Formula	Case	Method	Remark	Segregation energy relative to a substitutional site in bulk NiSi (negative = favorable segregation) [eV]
MnP-type NiSi with Cl substituted on Ni sites at the (111) twin boundary	replacing nickel 0.6 Å from the grain-boundary plane, one solute atom for every 1.14 nm²	DFT-r2SCAN	not checked against measurements; the solute relaxes over 1 Å off that site	-1.47